Calculated properties

formula; system; method; remark; net Rh growth per cycle (300 °C) [atoms/nm²]; net Rh growth per cycle (400 °C) [atoms/nm²]
plasma-free ALD of Rh onto Rh(111) from (η5-MeC5H4)Rh(η4-1,3-C6H8) and N2O, dosed in that order; doses: 10 Pa for 2 s then 100 Pa for 10 s, with 5 s purges, chd: 1,3-cyclohexadiene; a mean-field microkinetic model on rev-vdW-DF2 (worse than guessing on published processes); "this model missed its lab check; the model has no sink for the precursor's carbon, so any that stays limits growth; self-limited growth"; 2.3; 2.3